DFT results

Mg3Al4 (C2/m)
functional: DFT (LDA)
mean distance from Al to its 12 nearest neighbours: 2.941 Å